{"compound": "MnFe3Ni8", "space_group": "Fmmm, no. 69", "method": "MEAM (force field)", "compression modulus [GPa]": 179}